Computed values

Calculations on MgLi2TiSe4 in I-4 with PET-MAD-S 1.6 (machine-learned potential) yield a C44 of 15.02 GPa, a maximum zone-centre phonon frequency ω_max of the modelled cell of 334.6 cm^-1, a Poisson's ratio (Voigt–Reuss–Hill average) of 0.350, a longitudinal wave speed cL in a polycrystal of 3.746 km s⁻¹, a polycrystalline shear wave velocity of 1.801 km s⁻¹ and a Debye temperature from elastic constants of 206.4 K.
With PET-OMAD-S (machine-learned potential), we obtain for RbBeP in P-6m2 a C44 of 20.75 GPa, a Poisson's ratio (Voigt–Reuss–Hill average) of 0.180, a longitudinal wave speed cL in a polycrystal of 5.246 km s⁻¹, a polycrystalline shear wave velocity of 3.277 km s⁻¹ and a Debye temperature from elastic constants of 385.5 K.
Calculations on K2SnTeO6 in R3 with SevenNet-l3i5 (machine-learned potential) yield a C44 of 19.67 GPa, a Poisson's ratio (Voigt–Reuss–Hill average) of 0.291, a longitudinal wave speed cL in a polycrystal of 4.784 km s⁻¹, a polycrystalline shear wave velocity of 2.595 km s⁻¹ and a Debye temperature from elastic constants of 340.5 K.
Calculations on Mg2Hg5Se2Te5 in R3m with SevenNet-0 (machine-learned potential) yield a C44 of 8.77 GPa, a Poisson's ratio (Voigt–Reuss–Hill average) of 0.377, a longitudinal wave speed cL in a polycrystal of 2.774 km s⁻¹, a polycrystalline shear wave velocity of 1.234 km s⁻¹ and a Debye temperature from elastic constants of 127.9 K.
With PET-OMAD-S (machine-learned potential), we obtain for Zr3Au3Cu2 in P-62m a C44 of 69.01 GPa, a Poisson's ratio (Voigt–Reuss–Hill average) of 0.315, a longitudinal wave speed cL in a polycrystal of 4.254 km s⁻¹, a polycrystalline shear wave velocity of 2.213 km s⁻¹ and a Debye temperature from elastic constants of 284.3 K.
With PET-MAD-S 1.6 (machine-learned potential), we obtain for AgGa2BiSe2 in I-4m2 a C44 of 23.26 GPa, a Poisson's ratio (Voigt–Reuss–Hill average) of 0.332, a longitudinal wave speed cL in a polycrystal of 3.422 km s⁻¹, a polycrystalline shear wave velocity of 1.716 km s⁻¹ and a Debye temperature from elastic constants of 189.9 K.
Calculations on NbRuBi in F-43m with PBEsol yield a C44 of 45.94 GPa, a Poisson's ratio (Voigt–Reuss–Hill average) of 0.357, a longitudinal wave speed cL in a polycrystal of 4.634 km s⁻¹, a polycrystalline shear wave velocity of 2.183 km s⁻¹ and a Debye temperature from elastic constants of 268.7 K.
With PET-MAD-S 1.6 (machine-learned potential), we obtain for NaCaYF6 in P3 a C44 of 53.52 GPa, a Poisson's ratio (Voigt–Reuss–Hill average) of 0.266, a longitudinal wave speed cL in a polycrystal of 6.150 km s⁻¹, a polycrystalline shear wave velocity of 3.475 km s⁻¹ and a Debye temperature from elastic constants of 501.2 K.
Calculations on Ga2Al3P3As2 in R3m with GFN1-xTB (tight binding) yield a C44 of 29.47 GPa, a Poisson's ratio (Voigt–Reuss–Hill average) of 0.276, a HV (empirical estimate) of 5.163 GPa, a longitudinal wave speed cL in a polycrystal of 5.630 km s⁻¹, a polycrystalline shear wave velocity of 3.132 km s⁻¹ and a Debye temperature from elastic constants of 370.2 K.
Calculations on MgZn3Se4 in P-43m with vdW-DF3-opt2 yield a C44 of 32.13 GPa, a Poisson's ratio (Voigt–Reuss–Hill average) of 0.323, a longitudinal wave speed cL in a polycrystal of 4.338 km s⁻¹, a polycrystalline shear wave velocity of 2.220 km s⁻¹ and a Debye temperature from elastic constants of 257.8 K.
Calculations on LiBaInSb2 in I-4m2 with MACE-MPA-0 (machine-learned potential) yield a C44 of 8.08 GPa, a Poisson's ratio (Voigt–Reuss–Hill average) of 0.327, a longitudinal wave speed cL in a polycrystal of 2.782 km s⁻¹, a polycrystalline shear wave velocity of 1.410 km s⁻¹ and a Debye temperature from elastic constants of 149.7 K.
With PET-OMAD-S (machine-learned potential), we obtain for MgHg2ZnTe4 in R3m a C44 of 8.76 GPa, a Poisson's ratio (Voigt–Reuss–Hill average) of 0.376, a longitudinal wave speed cL in a polycrystal of 2.960 km s⁻¹, a polycrystalline shear wave velocity of 1.322 km s⁻¹ and a Debye temperature from elastic constants of 139.0 K.
With PET-OMat-S (machine-learned potential), we obtain for Cd2HgZn3S6 in P3m1 a C44 of 20.51 GPa, a Poisson's ratio (Voigt–Reuss–Hill average) of 0.325, a longitudinal wave speed cL in a polycrystal of 4.281 km s⁻¹, a polycrystalline shear wave velocity of 2.179 km s⁻¹ and a Debye temperature from elastic constants of 254.9 K.
With PET-OMat-S (machine-learned potential), we obtain for ZrRuAg2 in P4/mmm a C44 of 74.33 GPa, a Poisson's ratio (Voigt–Reuss–Hill average) of 0.316, a longitudinal wave speed cL in a polycrystal of 4.789 km s⁻¹, a polycrystalline shear wave velocity of 2.482 km s⁻¹ and a Debye temperature from elastic constants of 320.5 K.
With SevenNet-0+D3(BJ) (machine-learned potential), we obtain for ZnAlAsSe in R3m a C44 of 22.43 GPa, a Poisson's ratio (Voigt–Reuss–Hill average) of 0.331, a longitudinal wave speed cL in a polycrystal of 4.745 km s⁻¹, a polycrystalline shear wave velocity of 2.386 km s⁻¹ and a Debye temperature from elastic constants of 281.6 K.
Calculations on SnSi6C in P-42m with MACE-MPA-0 (machine-learned potential) yield a C44 of 32.36 GPa, a Poisson's ratio (Voigt–Reuss–Hill average) of 0.342, a HV (empirical estimate) of 3.944 GPa, a longitudinal wave speed cL in a polycrystal of 5.734 km s⁻¹, a polycrystalline shear wave velocity of 2.809 km s⁻¹ and a Debye temperature from elastic constants of 353.5 K.
With PBEsol, we obtain for CaMnSi2O6 in R-3 a C44 of 30.97 GPa, a maximum zone-centre phonon frequency ω_max of the modelled cell of 1043 cm^-1, a largest local spin magnetic moment μ_spin of 4.323 Bohr magnetons, a Poisson's ratio (Voigt–Reuss–Hill average) of 0.335, a longitudinal wave speed cL in a polycrystal of 6.354 km s⁻¹ and a polycrystalline shear wave velocity of 3.162 km s⁻¹.
With EAM (force field), we obtain for Fe7Pd in R-3m a C44 of 65.20 GPa, a Poisson's ratio (Voigt–Reuss–Hill average) of 0.313, a longitudinal wave speed cL in a polycrystal of 5.686 km s⁻¹, a polycrystalline shear wave velocity of 2.964 km s⁻¹ and a Debye temperature from elastic constants of 430.9 K.
Calculations on stannite-type Cu2HgSiTe4 with r²SCAN yield a C44 of 33.49 GPa, a Poisson's ratio (Voigt–Reuss–Hill average) of 0.293, a longitudinal wave speed cL in a polycrystal of 3.580 km s⁻¹, a polycrystalline shear wave velocity of 1.937 km s⁻¹ and a Debye temperature from elastic constants of 211.9 K.
With PET-OMat-S (machine-learned potential), we obtain for Sr2PdAl in R3m a C44 of 8.08 GPa, a Poisson's ratio (Voigt–Reuss–Hill average) of 0.381, a longitudinal wave speed cL in a polycrystal of 3.673 km s⁻¹, a polycrystalline shear wave velocity of 1.612 km s⁻¹ and a Debye temperature from elastic constants of 165.9 K.
Calculations on BeInAlSe4 in I-4 with PET-OMat-S (machine-learned potential) yield a C44 of 33.12 GPa, a Poisson's ratio (Voigt–Reuss–Hill average) of 0.245, a longitudinal wave speed cL in a polycrystal of 3.963 km s⁻¹, a polycrystalline shear wave velocity of 2.304 km s⁻¹ and a Debye temperature from elastic constants of 261.7 K.
With EAM (force field), we obtain for Co4Ni5 in I4/mmm a C44 of 113.7 GPa, a Poisson's ratio (Voigt–Reuss–Hill average) of 0.316, a longitudinal wave speed cL in a polycrystal of 5.610 km s⁻¹, a polycrystalline shear wave velocity of 2.910 km s⁻¹ and a Debye temperature from elastic constants of 435.8 K.
With MACE-MPA-0 (machine-learned potential), we obtain for LuGa3Al2 in P-3m1 a C44 of 21.24 GPa, a Poisson's ratio (Voigt–Reuss–Hill average) of 0.369, a longitudinal wave speed cL in a polycrystal of 3.794 km s⁻¹, a polycrystalline shear wave velocity of 1.727 km s⁻¹ and a Debye temperature from elastic constants of 219.9 K.
With rev-vdW-DF2, we obtain for Sn2PtTe6 in P-3m1 a C44 of 9.97 GPa and a Poisson's ratio (Voigt–Reuss–Hill average) of 0.362.
With PET-OMat-S (machine-learned potential), we obtain for CaTiCu2Ge in I-4m2 a C44 of 37.30 GPa, a Poisson's ratio (Voigt–Reuss–Hill average) of 0.320, a longitudinal wave speed cL in a polycrystal of 4.848 km s⁻¹, a polycrystalline shear wave velocity of 2.494 km s⁻¹ and a Debye temperature from elastic constants of 318.2 K.
Calculations on Cs2AuH5 in I4mm with PET-OMAD-S (machine-learned potential) yield a C44 of 4.89 GPa, a Poisson's ratio (Voigt–Reuss–Hill average) of 0.315, a longitudinal wave speed cL in a polycrystal of 1.974 km s⁻¹, a polycrystalline shear wave velocity of 1.026 km s⁻¹ and a Debye temperature from elastic constants of 121.8 K.
With PBEsol, we obtain for InAl3Sb2As2 in P3m1 a C44 of 22.59 GPa, a Poisson's ratio (Voigt–Reuss–Hill average) of 0.295, a HV (empirical estimate) of 4.035 GPa, a longitudinal wave speed cL in a polycrystal of 4.514 km s⁻¹, a polycrystalline shear wave velocity of 2.436 km s⁻¹ and a Debye temperature from elastic constants of 269.3 K.
Calculations on TaTi2W3 in P4/mmm with MACE-MPA-0 (machine-learned potential) yield a C44 of 39.50 GPa, a Poisson's ratio (Voigt–Reuss–Hill average) of 0.377, a longitudinal wave speed cL in a polycrystal of 4.131 km s⁻¹, a polycrystalline shear wave velocity of 1.834 km s⁻¹ and a Debye temperature from elastic constants of 242.5 K.
Calculations on gallium niobate (GaNbO4) in I-4m2 with PET-OMat-S+D3(BJ) (machine-learned potential) yield a C44 of 26.67 GPa, a Poisson's ratio (Voigt–Reuss–Hill average) of 0.387, a longitudinal wave speed cL in a polycrystal of 6.711 km s⁻¹, a polycrystalline shear wave velocity of 2.877 km s⁻¹ and a Debye temperature from elastic constants of 416.4 K.
With PET-OMat-S (machine-learned potential), we obtain for AgGaGeSe4 in I-4 a C44 of 23.93 GPa, a Poisson's ratio (Voigt–Reuss–Hill average) of 0.259, a longitudinal wave speed cL in a polycrystal of 3.214 km s⁻¹, a polycrystalline shear wave velocity of 1.834 km s⁻¹ and a Debye temperature from elastic constants of 203.8 K.
Calculations on Sc2RuNi in Fm-3m with PBEsol yield a C44 of 61.97 GPa, a direction-averaged Drude plasma frequency of 4.221 eV, an orientation-averaged ρλ product of 14.77 10⁻¹⁶ Ω m², a Poisson's ratio (Voigt–Reuss–Hill average) of 0.312, a longitudinal wave speed cL in a polycrystal of 5.742 km s⁻¹ and a polycrystalline shear wave velocity of 3.002 km s⁻¹.
Calculations on VPd2Au in P4/mmm with HISS+SOC yield a C44 of 65.49 GPa.